Computed values

Formula & System & Method & Remark & Thickness-mode electromechanical coupling coefficient kt² [%] \\
\hline
wurtzite Al0.67Sc0.33N with B on 8.33% of the cation sites & (0001) film at +2% biaxial strain, one quasi-random Al28Sc16B4N48 cell & r2SCAN & the same calculation in r2SCAN+rVV10 missed its lab check & 23.2 \\
wurtzite Al0.75Sc0.25N with Hf on 18.8% of the cation sites and compensating vacancies on 6.25% of the cation sites & stress-free, one quasi-random Al24Sc12Hf9N48 cell & r2SCAN & the same calculation in r2SCAN+rVV10 missed its lab check & 26.9 \\
wurtzite AlN with Mg on 25% of the cation sites and Ta on 12.5% of the cation sites & (0001) film at -2% biaxial strain, one quasi-random Al30Mg12Ta6N48 cell & r2SCAN & the same calculation in r2SCAN+rVV10 missed its lab check & 6.9 \\
GaN (wurtzite), Gd content 16.7% of cation sites & (0001) film at +3% biaxial strain, one quasi-random Ga40Gd8N48 cell & LDA & not checked against measurements & 9.6 \\
Mg-Ti co-doped wurtzite AlN with 8.33% Mg and 8.33% Ti on the cation sites & (0001) film at -2% biaxial strain, one quasi-random Al40Mg4Ti4N48 cell & PBEsol & the same calculation in r2SCAN+rVV10 missed its lab check & 6.0 \\
Al$_{0.67}$Sc$_{0.33}$N (wurtzite), B content 16.7% of cation sites & (0001) film at -1% biaxial strain, one quasi-random Al24Sc16B8N48 cell & r²SCAN+rVV10 & this method missed its lab check & 12.5 \\
w-GaN & stress-free & r2SCAN & not checked against measurements & 1.4 \\
Li-Ga co-doped wurtzite ZnO with 25% Li and 25% Ga on the cation sites & stress-free, one quasi-random Zn24Li12Ga12O48 cell & r²SCAN+rVV10 & not checked against measurements & 10.6 \\
wurtzite GaN with La on 16.7% of the cation sites & (0001) film at +3% biaxial strain, one quasi-random Ga40La8N48 cell & LDA & not checked against measurements & 5.1 \\
AlN (wurtzite), La content 33.3% of cation sites & (0001) film at +1% biaxial strain, one quasi-random Al32La16N48 cell & r2SCAN & the same calculation in r2SCAN+rVV10 missed its lab check & 3.6 \\
wurtzite GaN with Li on 4.17% of the cation sites and P on 4.17% of the cation sites & stress-free, one quasi-random Ga44Li2P2N48 cell & HSE06 & not checked against measurements & 1.5 \\
BeO (wurtzite), Mg content 25% of cation sites & stress-free, one quasi-random Be36Mg12O48 cell & HSE06 & not checked against measurements & 5.5 \\
wurtzite GaN with Gd on 8.33% of the cation sites & (0001) film at 0% biaxial strain, one quasi-random Ga44Gd4N48 cell & r²SCAN+rVV10 & not checked against measurements & 3.1 \\
wurtzite AlN with Li on 16.7% of the cation sites and Ta on 16.7% of the cation sites & stress-free, one quasi-random Al32Li8Ta8N48 cell & r²SCAN+rVV10 & this method missed its lab check; functionals disagree widely & 27.0 \\
Ga$_{0.75}$Sc$_{0.25}$N (wurtzite), Gd content 16.7% of cation sites & stress-free, one quasi-random Ga28Sc12Gd8N48 cell & HSE06 & not checked against measurements & 13.6 \\
Zn-Ti co-doped wurtzite AlN with 16.7% Zn and 16.7% Ti on the cation sites & (0001) film at +2% biaxial strain, one quasi-random Al32Zn8Ti8N48 cell & r2SCAN & the same calculation in r2SCAN+rVV10 missed its lab check & 13.6 \\